First-principles data

- LiBaIrF6 (P-31c): hybrid DFT (HSE06) dominant Raman peak frequency from the HSE06 hybrid functional 564 1/cm, Raman scattering efficiency of the strongest peak above 50 cm⁻¹ (HSE06) 30.8 10⁻⁹ per cm and steradian, HSE06 Raman efficiency summed over all non-longitudinal modes above 50 cm⁻¹ 86.1 10⁻⁹ per cm and steradian, integrated intensity of the strongest Raman mode normalized to the total spectral area, calculated with HSE06 36 %, highest zone-centre vibrational wavenumber from HSE06, excluding the LO shift 570 1/cm
- WS2 (P63/mmc): HSE06+D3 (remark: with a line 89% as strong at 376 cm⁻¹) dominant Raman peak frequency from the HSE06 hybrid functional 449 1/cm
- SiTe (Cmc21): HSE06+D3 (remark: relaxed again to a b axis 6% shorter than its try's) dominant Raman peak frequency from the HSE06 hybrid functional 148 1/cm, Raman scattering efficiency of the strongest peak above 50 cm⁻¹ (HSE06) 12880.8 10⁻⁹ per cm and steradian, HSE06 Raman efficiency summed over all non-longitudinal modes above 50 cm⁻¹ 43205.1 10⁻⁹ per cm and steradian, integrated intensity of the strongest Raman mode normalized to the total spectral area, calculated with HSE06 30 %, highest zone-centre vibrational wavenumber from HSE06, excluding the LO shift 548 1/cm
- perovskite YGaO3 (Pnma): hybrid DFT (HSE06) (remark: with a line 75% as strong at 269 cm⁻¹) dominant Raman peak frequency from the HSE06 hybrid functional 513 1/cm
- K2NiO2 (I4/mmm): hybrid DFT (HSE06) (remark: with a line 70% as strong at 755 cm⁻¹) dominant Raman peak frequency from the HSE06 hybrid functional 156 1/cm
- Mg2TiON2 (P-3m1): hybrid DFT (HSE06) (remark: with a line 77% as strong at 741 cm⁻¹) dominant Raman peak frequency from the HSE06 hybrid functional 500 1/cm
- Li2NiSnO4 (P2/m): hybrid DFT (HSE06) dominant Raman peak frequency from the HSE06 hybrid functional 611 1/cm, Raman scattering efficiency of the strongest peak above 50 cm⁻¹ (HSE06) 163.9 10⁻⁹ per cm and steradian, HSE06 Raman efficiency summed over all non-longitudinal modes above 50 cm⁻¹ 204.6 10⁻⁹ per cm and steradian, integrated intensity of the strongest Raman mode normalized to the total spectral area, calculated with HSE06 80 %, highest zone-centre vibrational wavenumber from HSE06, excluding the LO shift 611 1/cm
- KCaH3 (Pnma): hybrid DFT (HSE06) dominant Raman peak frequency from the HSE06 hybrid functional 346 1/cm, Raman scattering efficiency of the strongest peak above 50 cm⁻¹ (HSE06) 2.1 10⁻⁹ per cm and steradian, HSE06 Raman efficiency summed over all non-longitudinal modes above 50 cm⁻¹ 5.8 10⁻⁹ per cm and steradian, integrated intensity of the strongest Raman mode normalized to the total spectral area, calculated with HSE06 36 %, highest zone-centre vibrational wavenumber from HSE06, excluding the LO shift 1306 1/cm
- ThCr2Si2-type BaZn2P2: hybrid DFT (HSE06) (remark: with a line 81% as strong at 238 cm⁻¹) dominant Raman peak frequency from the HSE06 hybrid functional 133 1/cm
- CaAl2SiS6 (Cmce): hybrid DFT (HSE06) dominant Raman peak frequency from the HSE06 hybrid functional 405 1/cm, Raman scattering efficiency of the strongest peak above 50 cm⁻¹ (HSE06) 478.3 10⁻⁹ per cm and steradian, HSE06 Raman efficiency summed over all non-longitudinal modes above 50 cm⁻¹ 1216.8 10⁻⁹ per cm and steradian, integrated intensity of the strongest Raman mode normalized to the total spectral area, calculated with HSE06 39 %, highest zone-centre vibrational wavenumber from HSE06, excluding the LO shift 605 1/cm
- CaMn2N2 (P-3m1): hybrid DFT (HSE06) dominant Raman peak frequency from the HSE06 hybrid functional 454 1/cm, Raman scattering efficiency of the strongest peak above 50 cm⁻¹ (HSE06) 567.0 10⁻⁹ per cm and steradian, HSE06 Raman efficiency summed over all non-longitudinal modes above 50 cm⁻¹ 864.5 10⁻⁹ per cm and steradian, integrated intensity of the strongest Raman mode normalized to the total spectral area, calculated with HSE06 66 %, highest zone-centre vibrational wavenumber from HSE06, excluding the LO shift 454 1/cm
- CaLaHOCl2 (P4/nmm): hybrid DFT (HSE06) (remark: with a line 81% as strong at 451 cm⁻¹) dominant Raman peak frequency from the HSE06 hybrid functional 324 1/cm
- HgI2 (Cmce): HSE06+D3 dominant Raman peak frequency from the HSE06 hybrid functional 137 1/cm, Raman scattering efficiency of the strongest peak above 50 cm⁻¹ (HSE06) 2214.0 10⁻⁹ per cm and steradian, HSE06 Raman efficiency summed over all non-longitudinal modes above 50 cm⁻¹ 2345.3 10⁻⁹ per cm and steradian, integrated intensity of the strongest Raman mode normalized to the total spectral area, calculated with HSE06 94 %, highest zone-centre vibrational wavenumber from HSE06, excluding the LO shift 199 1/cm; vs experimental value: HgI2 (red, P42/nmc): highest zone-centre phonon = 144 cm⁻¹ (single crystal, B1g mode; some weaker modes not observed, Raman)
- Zn4In5RhV2O18 (C2/m): hybrid DFT (HSE06) dominant Raman peak frequency from the HSE06 hybrid functional 869 1/cm, HSE06 Raman efficiency summed over all non-longitudinal modes above 50 cm⁻¹ 957.7 10⁻⁹ per cm and steradian
- GeTe (Cmc21): HSE06+D3 (remark: with a line 68% as strong at 162 cm⁻¹) dominant Raman peak frequency from the HSE06 hybrid functional 137 1/cm
- InSbSeS2 (R3m): HSE06+D3 (remark: with a line 68% as strong at 112 cm⁻¹) dominant Raman peak frequency from the HSE06 hybrid functional 297 1/cm
- Ba2ZnS2F2 (P-4m2): hybrid DFT (HSE06) (remark: with a line 90% as strong at 203 cm⁻¹) dominant Raman peak frequency from the HSE06 hybrid functional 149 1/cm
- Mn(BF4)F (C2/c): hybrid DFT (HSE06) dominant Raman peak frequency from the HSE06 hybrid functional 795 1/cm, Raman scattering efficiency of the strongest peak above 50 cm⁻¹ (HSE06) 6.9 10⁻⁹ per cm and steradian, HSE06 Raman efficiency summed over all non-longitudinal modes above 50 cm⁻¹ 19.6 10⁻⁹ per cm and steradian, integrated intensity of the strongest Raman mode normalized to the total spectral area, calculated with HSE06 35 %, highest zone-centre vibrational wavenumber from HSE06, excluding the LO shift 1109 1/cm
- MgO2 (Pnnm): hybrid DFT (HSE06) dominant Raman peak frequency from the HSE06 hybrid functional 998 1/cm, Raman scattering efficiency of the strongest peak above 50 cm⁻¹ (HSE06) 115.4 10⁻⁹ per cm and steradian, HSE06 Raman efficiency summed over all non-longitudinal modes above 50 cm⁻¹ 227.8 10⁻⁹ per cm and steradian, integrated intensity of the strongest Raman mode normalized to the total spectral area, calculated with HSE06 51 %, highest zone-centre vibrational wavenumber from HSE06, excluding the LO shift 1000 1/cm
- AsOCl (P212121): HSE06+D3 dominant Raman peak frequency from the HSE06 hybrid functional 323 1/cm, Raman scattering efficiency of the strongest peak above 50 cm⁻¹ (HSE06) 1967.8 10⁻⁹ per cm and steradian, HSE06 Raman efficiency summed over all non-longitudinal modes above 50 cm⁻¹ 3482.5 10⁻⁹ per cm and steradian, integrated intensity of the strongest Raman mode normalized to the total spectral area, calculated with HSE06 57 %, highest zone-centre vibrational wavenumber from HSE06, excluding the LO shift 842 1/cm